Simulation summary

With PBEsol, we obtain for Al3P2As (I-4m2) a lowest zone-center optical phonon frequency (negative if imaginary) of 101.4 cm-1, a Tr(κL)/3 at 300 K of 42.67 W/(m·K), a phonon thermal conductivity perpendicular to the c-axis at 300 K of 48.21 W/(m·K), a κl,avg (300 K, no isotope scattering) of 42.67 W/(m·K), an average high-frequency dielectric constant of 8.714 and a long-wavelength refractive index n∞ averaged over polarisation directions of 2.952. With HISS, we obtain for Zn2CdAl2 (I4/mmm, no. 139) a theoretical band gap of 0.0 eV. With MS-B86bl, we obtain for LaCu2BiO2Se2 (P4mm, no. 99) an average volume per atom of 18 Å³ per atom. With PET-MAD-S 1.6 (machine-learned potential), we obtain for Na4BaP2 (R-3m, no. 166) (remark: without LO-TO splitting) a highest phonon wavenumber at q = 0 (without LO–TO splitting) of 254 cm-1. With GFN1-xTB (tight binding), we obtain for ordered Ge0.25Si0.75C (P-4m2, no. 115) a theoretical minimum vertical band gap of 2.324 eV. With PBEsol, we obtain for InGa2AlP4 (P-42m) (-0.5% biaxial strain in the (001) plane) an average volume per atom of 21 Å³ per atom. Calculations on CuSn2GaO4 (C2/m) (+1% uniaxial strain along [001]) with HSE12s yield an average volume per atom of 14 Å³ per atom. Calculations on Fr3CsBr4Cl4 (Amm2, no. 38) with HSE06 yield a ΔHf of -1.4 eV atom⁻¹.